DFT-r2SCAN run on HfMo3O6 (P-1) finished: crystallographic density Dx = 7.88 g/cm³, E_hull (compound itself excluded from the hull) = 142 meV/atom, energy of cohesion = 6.29 eV/atom, density of states at the Fermi level = 0.13 per eV per atom
r2SCAN+rVV10 run on Zr2CO2 (R-3m) finished: V/N = 14.5 A^3/atom
r2SCAN+U, with Gd³⁺ and U = 5 eV run on GdO2 (C2/m), U: 5, valence: 3 finished: r2SCAN+U band gap including 4f electrons = 3.93 eV
DFT-r2SCAN run on B20 cobalt monogermanide (remark: the magnetic order is undecided) finished: maximum local magnetic moment = 0.50 μ_B, saturation magnetic polarisation Js = 0.00 T, absolute spin polarisation at the Fermi level = 0.00 %, energy of the lowest non-ferromagnetic order relative to the ferromagnetic state = -3 meV per magnetic atom